First-principles data

InNb₃N₄ (No. 221) by PBE (remark: doubtful: it includes the strain energy of another functional's geometry) → energy of mixing from InN and NbN in the Fm-3m structure 229.2 meV/atom
NbInN2 (P4/mmm) by PET-OMAD-S (machine-learned potential) (remark: doubtful: the cell and its end members may not have kept one structure) → energy of mixing from InN and NbN in the Fm-3m structure 269.2 meV/atom